compound	symmetry	method	result
Ga2InAsSb2	Imm2	r2SCAN	lattice constant a 4.320 Å; lattice constant b 4.341 Å; lattice constant c 18.40 Å; density 5.513 g/cm³; mean distance to the nearest neighbour 2.612 Å; shortest distance from In to its first shell of neighbours 2.656 Å
BaRh2Cu	R-3m	MS-PBEl	volume 22.9 Å³ per atom